Calculated properties

LDA gives La2CdZnSb2O2 (P-4m2) a computed smallest valence-to-conduction band gap at the same k-point of 0.257 eV.
HSE12 gives MgV$_2$O$_6$ (P$\bar{3}$1m, trigonal) a computed smallest valence-to-conduction band gap at the same k-point of 3.498 eV.
rVV10 gives C$_6$H$_8$N$_2$O$_4$S (P2$_1$/m, monoclinic) a computed smallest valence-to-conduction band gap at the same k-point of 3.478 eV.
evGW@r2SCAN predicts that cotunnite (PbCl$_2$) (Pnma, orthorhombic) (under +2.25% shear between [010] and [100]) has a computed smallest valence-to-conduction band gap at the same k-point of 5.918 eV. When unstrained PbCl2 (orthorhombic, Pnma) is measured, the band gap is 4.88 eV (298 K).
GW (G0W0 from r2SCAN) predicts that K$_3$In$_2$Br$_5$ (I4/mmm, tetragonal) (-3.6% equibiaxial strain in (100)) has a computed smallest valence-to-conduction band gap at the same k-point of 2.799 eV.
HSE06 gives Y$_3$MoO$_6$ (R$\bar{3}$, rhombohedral) ((10$\bar{1}$0) in-plane biaxial strain of +3%, no out-of-plane cell relaxation) (remark: doubtful: a missing or small moment may come from starting with too little spin, or none) a computed smallest valence-to-conduction band gap at the same k-point of 1.254 eV.
DD-RSH-CAM gives SnZnSSe (P3m1) (+3% biaxial strain in the (0001) plane, other dimensions held) a computed smallest valence-to-conduction band gap at the same k-point of 1.474 eV.
SCAN0 predicts that ordered AlP$_{0.875}$As$_{0.125}$ (Fmm2, orthorhombic) (with the lattice vectors of Ga$_8$P$_7$As) has a computed smallest valence-to-conduction band gap at the same k-point of 3.082 eV.